First-principles data

Calculations on Ru$_{4}$CoAl$_{5}$(1 1 0) (P4/mmm) (8.3 Å film) with r2SCAN+rVV10 (remark: doubtful: it includes the strain energy of another functional's geometry) yield a surface energy γ of 2.7 J/m^2. With DFT-PBEsol, we obtain for AgCuAl2Te4 (I-42m) an average volume per atom of 28 Å3/atom. With r2SCAN+rVV10, we obtain for iron substituting for cobalt (site 1 of 4) in Sc$_{3}$Co$_{8}$Sn (P3m1) (1 in 24) a density of states within about 0.4 eV of the Fermi energy of 0.852 states/eV per atom, a DOS spin polarization near E$_{F}$ of -56.74 %, a total magnetic moment per cell of 34.79 μ_B and a largest atomic spin magnetic moment of 2.768 μ_B. With DFT-HSE06, we obtain for MgScPd$_{4}$Sn$_{2}$(11-20) (R-3m) (9.1 Å film) (remark: doubtful: it includes the strain energy of another functional's geometry) a surface energy γ of 1.1 J/m^2. With DFT-r2SCAN, we obtain for a neutral indium antisite on the scandium site in Sc$_{2}$Ru$_{3}$In (Cmmm) (24-atom cell) an average outward displacement of the defect's nearest neighbors of -0.001 Å and a maximum displacement of a host atom from its unrelaxed position of 0.058 Å. Calculations on nitrogen substituting for oxygen (next to 2 In and 1 Ir) in IrInO$_{4}$ (P2$_{1}$/c) (1 in 16) with DFT-r2SCAN yield a density of states within about 0.4 eV of the Fermi energy of 0.494 states/eV per atom. With DFT-r2SCAN, we obtain for Fe$_{12}$CoNi$_{3}$ (Pm-3m) an average volume per atom of 12 Å3/atom. With DFT-r2SCAN, we obtain for a neutral iron vacancy (next to 8 Al and 4 Fe) in Fe$_{3}$Al$_{4}$ (C2/m) (42-atom cell) a density of states within about 0.4 eV of the Fermi energy of 0.404 states/eV per atom, a DOS spin polarization near E$_{F}$ of -33.68 %, a total magnetic moment per cell of 32.31 μ_B and a largest atomic spin magnetic moment of 2.304 μ_B. Calculations on BaCaAs$_{2}$(11-20) (P-6m2) (14.2 Å film) with DFT-HSE06 yield an electron affinity of 2.7 eV. Calculations on La$_{3}$AuZn$_{2}$(1 1 0) (P4/mmm) (5.3 Å film) with DFT-HSE06 yield a density of states within about 0.2 eV of the Fermi energy of 1.152 states/eV per atom. Calculations on H2ZnSO5 (C2/c) with DFT-HSE06 yield a computed widest gap in the density of states around E$_{F}$ of 6.553 eV and a computed electronic gap between occupied and empty levels of 6.553 eV. Calculations on a neutral nickel vacancy in a sheet of IrNi$_{3}$Se$_{8}$ (36-atom cell) with DFT-PBEsol yield a density of states within about 0.4 eV of the Fermi energy of 0.452 states/eV per atom. With DFT-r2SCAN, we obtain for TiWCr$_{2}$N$_{2}$(1 1 0) (P4mm) (8.3 Å film) a surface energy γ of 2.1 J/m^2. Calculations on a neutral zirconium antisite on the silver site in Zr$_{4}$Ag (I4/mmm) (25-atom cell) with DFT-r2SCAN yield a density of states within about 0.4 eV of the Fermi energy of 1.154 states/eV per atom. With DFT-PBEsol, we obtain for a neutral Mn vacancy in MnCo2Ga3 (P4/mmm) (24-atom cell) a density of states within about 0.4 eV of the Fermi energy of 0.569 states/eV per atom, a DOS spin polarization near E$_{F}$ of -10.93 %, a total magnetic moment per cell of 6.503 μ_B and a largest atomic spin magnetic moment of 2.424 μ_B. Calculations on SrSbAsO$_{6}$(11-20) (P312) (5.1 Å film) with HSEsol yield a computed E$_{gap}$ of 4.5 eV.